Computed values

TaWMoP3 (space group P3m1) | DFT-PBE | volume 15.0 Å^3/atom
W₂TaTi (space group P4mm, tetragonal) | DFT-PBEsol | min. optical phonon freq. at Γ (imag. as negative) 110.8 cm^-1 | phonon-induced electrical resistivity parallel to the basal plane at 300 K 15.43 uOhm cm | phonon resistivity ρ_ph parallel to c at T = 300 K 21.43 uOhm cm | dimensionless electron–phonon coupling λ_el-ph 0.745 | mean free path of electrons at 300 K 4.034 nm
Ni₂Pt₃ (space group P3̄m1, trigonal), with the lattice vectors of Al₃Ni₂ | DFT (r2SCAN) | density of electronic states g(E) within roughly 0.2 eV on either side of the Fermi level 1.607 states/eV per atom
wurtzite AlN (space group P63mc), +4.5% biaxial strain in the (0001) plane | DFT-PBEsol | effective mass of electrons 0.27 m_0